r2SCAN+rVV10 predicts that C12H12CdN12(101) surface (P-1, no. 2) (top layer a half layer of N, then C, a half layer of N and C) has a specific surface energy of 0.15 J m⁻². r²SCAN gives the (01-12) surface of CdGeO3 ilmenite (R-3) (ending in O over CdO) a specific surface energy of 1.08 J m⁻². r²SCAN predicts that the (001) surface of BaZn5 (Cmcm) (ending in half a plane of Zn over BaZn3) has a specific surface energy of 0.96 J m⁻². r2SCAN+U predicts that rock salt manganese(II) oxide(110) surface (Fm-3m, no. 225) (top layer MnO, then MnO) has a specific surface energy of 1.63 J m⁻². r²SCAN predicts that Sc6SeS5(131) surface (C2/m, no. 12) (top layer Sc, then Sc4SeS5) has a specific surface energy of 0.62 J m⁻². r²SCAN gives LiRuO2(301) surface (Pnnm, no. 58) (top layer a half layer of LiRuO2, then LiRuO2) a specific surface energy of 1.60 J m⁻². r²SCAN predicts that the (010) surface of BaSbO2Cl (Cmcm) (ending in half a plane of Cl over Ba) has a specific surface energy of 0.38 J m⁻². r2SCAN+U predicts that Sr3YFeO6(10-11) surface (R-3c, no. 167) (top layer a half layer of Fe, then O) has a specific surface energy of 1.53 J m⁻².